Crystal & Space group & Functional & net magnetization [μ_B/atom] \\
\hline
Co4CuNi6Ru & I4/mmm & LDA & 0.9 \\